Simulation summary

Compound & Space group & System & Method & Remark & Result & experiment \\
\hline
Sb4Se3SI4 & Pm & - & PET-MAD-S 1.6+D3(BJ) (machine-learned potential) & - & volume 31.5 Å³/atom & - \\
TaNbO5 & P-1 & - & WC & doubtful & mean electron mass 1.47 m_e & - \\
InSb & P3m1 & neutral In vacancy (V_In), supercell of 36 atoms & B3LYP & - & largest spin moment on one atom 0.085 μB & - \\
BeGePAs & R3m & - & PBEsol & - & volume 18.5 Å³/atom & - \\
Ge2SbAsTe5 & P3m1 & neutral Te vacancy (V_Te) (next to 3 Sb), supercell of 36 atoms & rev-vdW-DF2 & - & mean outward shift of the defect site's first shell of neighbours -0.165 Å; largest shift of a host atom 0.186 Å & - \\
(111) Au surface & - & thickness t = 7.1 Å & revPBE & - & surface energy 0.89 J/m2 & Au (Fm-3m): mean surface energy = 1.39 J/m² (at the melting point) \\
Ti2AuCuSi4 & P-4m2 & Ta-for-Ti substitution (Ta_Ti), 1-in-8 replacement & PBE+rVV10L & - & density of states within about 0.4 eV of the Fermi level 0.402 states/eV per atom & - \\
Na3LiAl4O8 & C2 & - & PBE+D4 & - & theoretical widest gap near the Fermi level 3.999 eV; theoretical gap between filled and empty levels 3.999 eV & - \\
SnSiO4 & Cmmm & - & PBE & - & volume 10.2 Å³/atom & - \\
P2Se3 & P2_1/c & 2D slab, layer number N = 1 & PBE+D3(BJ) & - & cleavage energy 0.37 J/m2 & - \\
Mo & - & substitutional vanadium atom, 1-in-32 replacement & LDA & - & substitution energy -0.49 eV & - \\
Zn2SnGeO6 & R3 & Au substituting for Zn (3-fold site), 1 in 8 & LDA & - & net spin moment of the cell 1 μB; largest spin moment on one atom 0.491 μB & - \\
(11-20) PbSnSSe surface & R3m & thickness t = 4.3 Å & PBE & - & ionization energy 4.71 eV & - \\
LaYCu2Sb4 & P4mm & Ba substituting for La, 1 in 4 & PBEsol & doubtful & substitution energy 0.99 eV & - \\
(001) Ta2TiGe2Si4 surface & C222 & thickness t = 20.1 Å & PBE & - & density of states within about 0.2 eV of the Fermi level 0.485 states/eV per atom & - \\
Sc3BiO4Se2 & Amm2 & - & HSE06 & doubtful: it includes the strain energy of another functional's geometry & energy of mixing from Bi2O2Se and Sc2O2Se in the I4/mmm structure 33.56 meV/atom & - \\
InSn3 & Fm-3m & - & r2SCAN & doubtful & density of states within about 0.4 eV of the Fermi level 0.559 states/eV per atom & - \\
(11-20) Bi-I surface & - & thickness t = 13.8 Å & r2SCAN+D3(BJ)-ATM & - & work function 4.12 eV & Bi (α-As type, R-3m): work function = 4.3 eV \\
LiVO2 & P4/mmm & - & WC & - & density of states within about 0.4 eV of the Fermi level 0.509 states/eV per atom; largest spin moment on one atom 1.246 μB & - \\
rutile-type ZrO2 & P42/mnm & neutral N interstitial, 24-atom cell & PBE & - & net spin moment of the cell 1 μB; largest spin moment on one atom 0.441 μB & - \\
YSc2InN4 & I-4m2 & - & PET-OMat-S (machine-learned potential) & - & elastic constant C44 124.9 GPa; Poisson's ratio (Hill average) 0.225; longitudinal speed of sound in a polycrystal 7.461 km/s; transverse speed of sound in a polycrystal 4.445 km/s; elastic Debye temperature 626.9 K & - \\
Sb2Te3 & R-3m & 2D slab, 3-layer & PBE+D3(BJ) & - & cleavage energy 0.49 J/m2 & - \\
Co3Fe & Pm-3m & - & PBE & - & net moment 1.79 μB/atom & - \\
alpha-MoCl3 & C2/m & 2D slab, layer number N = 1 & LDA & - & net moment 0.00 μB/atom & - \\